Simulation summary

Compound & Symmetry & Functional & Result \\
\hline
AgLiCsCl$_{3}$ & #63 & r2SCAN+rVV10 & calculated least direct gap 3.37 eV \\
Cr$_{2}$PrRbO$_{8}$ & #164 & r2SCAN & hole mass (in the ab plane) 3.2 m_e; hole mass (along c) 34 m_e \\